Simulation summary

- C-decorated asymmetric Σ75 (3 -4 0)/(2 -11 10) grain boundary (52.2°) in bcc Mo, lowest arrangement found, 2.69 solute atoms per nm²: RPBE (remark: not checked against measurements) average segregation energy per solute atom, referenced to the solute's most stable site in bulk Mo (negative = bound) -1.95 eV